DFT results

| Compound | Symmetry | System | Method | Frequency below which heat is carried (50%) [cm-1] | Frequency below which heat is carried (90%) [cm-1] |
|---|---|---|---|---|---|
| perovskite IrCaO3 | - | at 600 K | r2SCAN | 73 | 203 |
| PbCa3H2 | Cmcm | at 300 K | r2SCAN | 35 | 181 |
| KTe3O6F | R-3 | at 300 K | r2SCAN | 37 | 200 |
| ordered W0.75Mo0.25S2 | P-6m2 | at 300 K | r2SCAN+rVV10 | 107 | 148 |
| ordered Na1.5Li1.5ScF6 | Ia-3d | at 300 K | r2SCAN | 43 | 418 |
| CrTeS4 | P2/m | at 300 K | r2SCAN+rVV10 | 64 | 148 |
| LiGaSe2 | Pna21 | at 300 K | r2SCAN | 36 | 82 |
| ordered InAs0.25P0.75 | P-43m | at 300 K | r2SCAN+rVV10 | 40 | 74 |
| TaIrBa2O6 | Fm-3m | at 300 K | r2SCAN | 85 | 290 |
| ZrCaN2 | R-3m | at 600 K | r2SCAN | 131 | 323 |
| AlLi3F6 | Pna2_1 | at 300 K | r2SCAN | 67 | 184 |
| Ga2YLaO6 | Pmc2_1 | at 300 K | r2SCAN | 63 | 202 |